GeSb₂Se₄ in #166, at a pressure of 1.5 GPa | r²SCAN+rVV10 | softest optical mode frequency at q = 0 (negative if unstable): 36.88 cm^-1
BPt₃Y in #99 | r²SCAN+D3(BJ)-ATM | volume per atom: 15.7 Å³/atom
SeTeZr in #156 | vdW-DF3-opt1 | density of states within about 0.4 eV of the Fermi energy: 0.296 states/eV per atom
CoHfMoZr in #99 | PBEsol | enthalpy of formation: -0.18 eV/atom
Al₃PtSn₂Y₃ in #189 | PBEsol | phonon contribution to the basal-plane electrical resistivity at 300 K: 49.46 uOhm cm | phonon resistivity ρph parallel to c at T = 300 K: 75.08 uOhm cm | e-ph coupling constant: 0.608 | electron mean free path (EMFP) at 300 K: 4.960 nm
CaPbF₆ (calcium hexafluoroplumbate(IV)) in #148 | PET-MAD-S 1.6 (machine-learned potential) | volume per atom: 17.3 Å³/atom
CuTa₈ in #139 | PET-OMat-S (machine-learned potential) | enthalpy of formation: 0.04 eV/atom
Br₃Ca₃P in #221, -1.5% uniaxial strain parallel to [001] | PET-OMat-S (machine-learned potential) | strain energy Es: 1.775 meV/atom | uniaxial tensile stress (negative in compression): -1.325 GPa